{"compound": "OPt3S5Zn", "space_group": "Amm2", "method": "GGA-PBE", "remark": "doubtful: the cell and its end members may not have kept one structure", "excess enthalpy over a mechanical mixture of Cmmm Pt3ZnO6 and Cmmm Pt3ZnS6 [meV/atom]": 21.88}